Computed values

At the MACE-MPA-0 (machine-learned potential) level, orthorhombic NiPdFe [Imm2] shows a compression modulus of 172 GPa. At the SevenNet-0 (machine-learned potential) level, monoclinic NiPtTi2Si4 [Pm] shows a compression modulus of 150 GPa.